Computed values

amorphous Ta$_2$O$_5$ substrate (OH coverage 4.7 nm⁻²) bearing the MoCl$_4$* and Cl* fragments of MoCl$_5$ in a relaxed configuration where Mo has pulled one O off the surface, H2 adsorbed, 1.27 nm² supercell by transition-state theory on rev-vdW-DF2//r2SCAN+rVV10 (remark: not checked against measurements; one patch of a glass that a learned potential made; the precursor's own reaction is doubtful; the reference surface relaxed to a lower form; the slab has a lower form) -> decadic logarithm of the molecular desorption rate constant in s⁻¹ at 150 °C 12.8, decadic logarithm of the molecular desorption rate constant in s⁻¹ at 250 °C 12.8, decadic logarithm of the molecular desorption rate constant in s⁻¹ at 350 °C 12.7, decadic logarithm of the molecular desorption rate constant in s⁻¹ at 450 °C 12.7
pristine W(110), tetrakis(ethylmethylamido)hafnium adsorbed on a full inhibitor layer of acetic acid (bound by AcOH → C2H3O2* + ½ H2; 7.4 per nm²), 1.48 nm² supercell by transition-state theory on optB88-vdW//r2SCAN+rVV10 (remark: not checked against measurements; with estimated vibrations) -> decadic logarithm of the molecular desorption rate constant in s⁻¹ at 150 °C 11.1, decadic logarithm of the molecular desorption rate constant in s⁻¹ at 250 °C 12.9
Si(100)-(2×1):H with one H per dimer atom, MoO2Cl2 adsorbed on a full inhibitor layer of butylphosphonic acid (bound by BuPO3H2 + H* → PC4H10O3* + H2; 5.1 per nm²), 1.18 nm² supercell by transition-state theory on HSE06-D3(BJ)//r2SCAN+rVV10 (remark: not checked against measurements; with estimated vibrations) -> decadic logarithm of the molecular desorption rate constant in s⁻¹ at 250 °C 13.0
amorphous HfO$_2$ with 6.7 OH per 100 Å² of surface, (cyclopentadienyl)tris(dimethylamido)hafnium adsorbed on a full inhibitor layer of pivalic acid (bound by tBuCOOH + OH* → C5H9O2* + H2O; 3.3 per nm²), 1.19 nm² supercell by transition-state theory on r2SCAN+rVV10 (remark: not checked against measurements; one patch of a glass that a learned potential made; with estimated vibrations) -> decadic logarithm of the molecular desorption rate constant in s⁻¹ at 150 °C 12.5
amorphous Al$_2$O$_3$ with 7.2 OH per 100 Å² of surface, dicarbonyl(methylcyclopentadienyl)(nitrosyl)molybdenum adsorbed on a full inhibitor layer of acetic acid (bound by AcOH + OH* → C2H3O2* + H2O; 5.4 per nm²), 1.11 nm² supercell by transition-state theory on rev-vdW-DF2//r2SCAN+rVV10 (remark: not checked against measurements; one patch of a glass that a learned potential made; the reference layer relaxed to a lower form; the slab has a lower form; with estimated vibrations) -> decadic logarithm of the molecular desorption rate constant in s⁻¹ at 150 °C 12.9
amorphous SiO2 with 4.1 OH per nm², pentakis(dimethylamido)tantalum adsorbed on a full inhibitor layer of acetic acid (bound by AcOH + OH* → C2H3O2* + H2O; 3.4 per nm²), less one molecule per cell,, 1.45 nm² cell by transition-state theory on rev-vdW-DF2//r2SCAN+rVV10 (remark: not checked against measurements; one patch of a glass that a learned potential made; the slab has a lower form; with estimated vibrations) -> decadic logarithm of the molecular desorption rate constant in s⁻¹ at 150 °C 12.4
pristine Mo(110), trimethylgallium adsorbed on a full inhibitor layer of butanethiol (bound by BuSH → C4H9S* + ½ H2; 5.9 per nm²), 1.54 nm² supercell by transition-state theory on optB88-vdW//r2SCAN+rVV10 (remark: not checked against measurements; with estimated vibrations) -> decadic logarithm of the molecular desorption rate constant in s⁻¹ at 150 °C 11.4, decadic logarithm of the molecular desorption rate constant in s⁻¹ at 250 °C 12.3, decadic logarithm of the molecular desorption rate constant in s⁻¹ at 350 °C 12.9
amorphous InGaZnO$_4$ with 6.9 OH per 100 Å² of surface, HfCl4 adsorbed on a full inhibitor layer of (dimethylamino)trimethylsilane (bound by SiMe3(NMe2) + H* → SiC3H9* + C2H7N; 3.4 per nm²), less one molecule per cell,, 1.16 nm² supercell by transition-state theory on rev-vdW-DF2//r2SCAN+rVV10 (remark: not checked against measurements; it binds more strongly between the inhibitors; one patch of a glass that a learned potential made; the slab has a lower form; with estimated vibrations) -> decadic logarithm of the molecular desorption rate constant in s⁻¹ at 150 °C 12.7
clean (100) surface of TiN, tricarbonyl(trimethylenemethane)ruthenium adsorbed on a full inhibitor layer of butanal (bound by butanal → C4H7O* + ½ H2; 5.6 per nm²), 1.78 nm² supercell by transition-state theory on optB88-vdW//r2SCAN+rVV10 (remark: not checked against measurements; its electronic state is in doubt; with estimated vibrations) -> decadic logarithm of the molecular desorption rate constant in s⁻¹ at 150 °C 11.1, decadic logarithm of the molecular desorption rate constant in s⁻¹ at 250 °C 12.4
amorphous Si$_3$N$_4$ film surface with NH$_2$ and NH site densities of 4.3 and 4.3 nm⁻², respectively, tetrakis(dimethylamido)hafnium adsorbed on a full inhibitor layer of acetic acid (bound by AcOH + NH2* → C2H3O2* + NH3; 4.3 per nm²), less one molecule per cell,, 1.16 nm² supercell by transition-state theory on rev-vdW-DF2//r2SCAN+rVV10 (remark: not checked against measurements; one patch of a glass that a learned potential made; the slab has a lower form; with estimated vibrations) -> decadic logarithm of the molecular desorption rate constant in s⁻¹ at 150 °C 11.1
pristine Cu(111), pentakis(dimethylamido)tantalum adsorbed on a full inhibitor layer of butanethiol (bound by BuSH → C4H9S* + ½ H2; 6.1 per nm²), less one molecule per cell,, 1.48 nm² supercell by transition-state theory on optB88-vdW//r2SCAN+rVV10 (remark: not checked against measurements; with estimated vibrations) -> decadic logarithm of the molecular desorption rate constant in s⁻¹ at 150 °C 11.4, decadic logarithm of the molecular desorption rate constant in s⁻¹ at 250 °C 13.0
amorphous TiO$_2$ with 4.1 OH per 100 Å² of surface, tetrakis(dimethylamido)hafnium adsorbed on a full inhibitor layer of acetic acid (bound by AcOH + OH* → C2H3O2* + H2O; 4.1 per nm²), 1.46 nm² supercell by transition-state theory on r2SCAN+rVV10 (remark: not checked against measurements; one patch of a glass that a learned potential made; with estimated vibrations) -> decadic logarithm of the molecular desorption rate constant in s⁻¹ at 150 °C 11.8
pristine Ru(0001), (2,4-dimethylpentadienyl)(ethylcyclopentadienyl)ruthenium adsorbed on a full inhibitor layer of acetic acid (bound by AcOH → C2H3O2* + ½ H2; 7.6 per nm²), 1.57 nm² supercell by transition-state theory on optB88-vdW//r2SCAN+rVV10 (remark: not checked against measurements; with estimated vibrations) -> decadic logarithm of the molecular desorption rate constant in s⁻¹ at 150 °C 12.6
wz-CoO(0001) with 5.7 bridging OH nm⁻², as a model of the native oxide on cobalt, full inhibitor layer of pyridine (bound by pyridine → pyridine*), 2.8 molecules per nm² in a 1.40 nm² surface cell by transition-state theory on HSE06-D3(BJ)//r2SCAN+rVV10 (remark: r2SCAN+rVV10 missed its lab check on layers' densities and losses; this layer may not form) -> decadic logarithm of the molecular desorption rate constant in s⁻¹ at 150 °C -2.8, decadic logarithm of the molecular desorption rate constant in s⁻¹ at 250 °C 1.0, decadic logarithm of the molecular desorption rate constant in s⁻¹ at 350 °C 3.5, decadic logarithm of the molecular desorption rate constant in s⁻¹ at 450 °C 5.3
AlN(0001), with NH2 on three in four of the top Al atoms and NH3 on the rest, carrying the product of N-H* + MoF6 → N-MoF5* + HF, H2 adsorbed, 1.00 nm² cell by transition-state theory on ωB97M-V//r2SCAN+rVV10 (remark: not checked against measurements; the polar slab has an unscreened field; the precursor's own reaction is doubtful; the reference surface relaxed to a lower form) -> decadic logarithm of the molecular desorption rate constant in s⁻¹ at 150 °C 12.9, decadic logarithm of the molecular desorption rate constant in s⁻¹ at 250 °C 13.0, decadic logarithm of the molecular desorption rate constant in s⁻¹ at 350 °C 13.0, decadic logarithm of the molecular desorption rate constant in s⁻¹ at 450 °C 13.0